Computed values

Within r²SCAN+rVV10, Ta4BTe8 (Pbam) is found to have a calculated band gap of 0.00 eV.